Computed values

Within DFT-r2SCAN, Ni substituting for Al at the Σ3 (112)[1$\bar{1}$0] symmetric tilt grain boundary in NiAl with the CsCl structure (segregation site: Al, 3.6 Å from the GB plane, GB area per antisite atom 0.80 nm²) (remark: not checked against measurements) is found to have a segregation energy from a substitutional site in bulk NiAl (negative if bound) of -0.05 eV.